DFT results

MACE-MPA-0 (machine-learned potential) predicts that Mg7CuO8 (P4/mmm) has a volume per atom of 9.7 A^3/atom.